Computed values

ZrPdSi (Pnma) was studied in r²SCAN, where its total magnetic moment per atom equals 0.0 μB/atom. Within Boltzmann equation in r2SCAN+U, with Cd's mass set to 300, Cd2Mn3O8 (C2/m) (temperature: 300, mass of: Cd, mass: 300.0) is found to have an average frequency-normalised phonon broadening at 300 K from Boltzmann transport in r2SCAN+U with a modified mass for one element of 1.10 %, a relative coherence contribution to the lattice thermal conductivity at 300 K (BTE, r2SCAN+U, mass of one element modified) of 3.00 %, a four-phonon scattering fraction for heat-carrying phonons at 300 K (BTE, r2SCAN+U, one element's mass changed) of 5.0 % and a phonon mean free path at 50% cumulative lattice thermal conductivity at 300 K (BTE, r2SCAN+U, one element's mass changed) of 74.4 nm. Au2(SeO3)2(SeO4) (Cmc21) was studied in HSE06, where its calculated band-gap energy equals 2.7 eV. Within a photodiode's simulation (drift-diffusion from r2SCAN and HSE06, with an input set by hand), Ag2BeSnTe4 (I-4) (wavelength: 850, thickness: 800, diameter: 10, bias: 2.8, gap: HSE06, bands: hse06, electron mobility: 1100) (remark: with an input set by hand) is found to have a photodiode cut-off frequency of 43.61 GHz, a quantum efficiency at a wavelength of 850 nm of 98 %, a bandwidth-efficiency product of 42.70 GHz and a saturation photocurrent density of 15560.0 A/cm². SrAlRuO5 (C2/c) was studied in HSE06, where its calculated min. direct gap equals 2.47 eV. The (110) surface of K2MgS2 (Ibam) was studied in r²SCAN, where its surface energy per unit area equals 0.3 J/m². The (10-14) surface of corundum-type V2O3 (R-3c) was studied in r²SCAN, where its electron work function equals 4.3 eV. When V2O3 (R-3c) is measured, the work function is 4.9 eV (average for clean surface). TlSc4N3 (0001) (P63/mmc) was studied in r²SCAN, where its surface energy per unit area equals 1.7 J/m².